(101)-oriented alpha-cristobalite SiO2 with 4.9 Q3 Si-OH surface sites per nm², band of the O-H stretch of OH bonded to Hf and Si (one mode per cell) at the reacting site after the step Hf-O-H* + SiH(NMe2)3 → Hf-O-SiH(NMe2)2* + HNMe2 (earlier: HfCl4 binds at O-H and loses Cl as HCl, then H2O replaces the grafted group's Cl with OH, releasing HCl (three times)), 1.6 nm² cell; PBEsol (remark: the product may have lower forms); mean bond length ⟨r⟩ of the stretching bonds: 0.981 Å